Computed values

r2SCAN-D4//ωB97X-D3(BJ) gives the reactant complex of the gas-phase ligand exchange Ti(CH3)2Cp2 + AlCl3 → Ti(CH3)2CpCl + AlCpCl2 (S = 0) (remark: not checked against measurements) an enthalpy at 298 K relative to the separated reactants of -95.8 kJ/mol.